DFT results

compound	space group	case	method	result
SrAl4O7 (strontium dialuminate)	C2/c	-2% axial strain in the [010] direction	GGA-PBEsol	E_strained − E_unstrained 2.500 meV/atom; σ_uniaxial (tensile > 0) -2.993 GPa
TlCs4Br5	I4	(001) in-plane biaxial strain of -0.5%	MACE-MPA-0 (machine-learned potential)	E_strained − E_unstrained 0.193 meV/atom; half-trace of the in-plane stress tensor (compression negative) -0.132 GPa
chalcopyrite ZnGeP2	I-42d	-1.5% biaxial strain in the (001) plane	r²SCAN	E_strained − E_unstrained 4.078 meV/atom; half-trace of the in-plane stress tensor (compression negative) -2.236 GPa
ordered Sn0.5Ge0.5Se2	C2	-3% axial strain in the [100] direction	r²SCAN	E_strained − E_unstrained 1.134 meV/atom; σ_uniaxial (tensile > 0) -0.410 GPa
LiInTe2 (lithium indium telluride)	P-3m1	+1.5% strain along the [11-20] axis, no transverse cell relaxation	MS1	E_strained − E_unstrained 0.922 meV/atom; σ_uniaxial (tensile > 0) 0.914 GPa
InCuNiHf	F-43m	(001) in-plane biaxial strain of -3%, no out-of-plane cell relaxation	PET-OMat-S (machine-learned potential)	E_strained − E_unstrained 27.33 meV/atom; half-trace of the in-plane stress tensor (compression negative) -9.940 GPa
cubic diamond (carbon)	-	+2.4% strain along the [111] axis, no transverse cell relaxation	DFT-LDA	E_strained − E_unstrained 10.31 meV/atom; σ_uniaxial (tensile > 0) 28.14 GPa
ordered In0.8Ga0.2As0.2Sb0.8	Imm2	(001) in-plane biaxial strain of +2.4%	GGA-PBEsol	E_strained − E_unstrained 6.897 meV/atom; half-trace of the in-plane stress tensor (compression negative) 1.407 GPa